First-principles data

At the r²SCAN+rVV10 level, an O atom (bonded to 3 Mo of the surface) of the adsorbed product of the step OMe* → O* + CH3* (earlier: OMe is adsorbed alone) on bare Mo(110) surface (coverage 0.89 per nm²) (remark: the product may have lower forms) shows a shortest bond length O-Mo (to the surface) of 2.03 Å, a longest bond length O-Mo (to the surface) of 2.08 Å and a height above the adsorbate-free surface's top heavy atom of 1.2 Å.